RPA@PBEsol predicts that cobalt (Co) (space group Im-3m) (remark: doubtful: it includes the strain energy of another functional's geometry) has an energy relative to the Pm-3n phase of -14.98 meV/atom.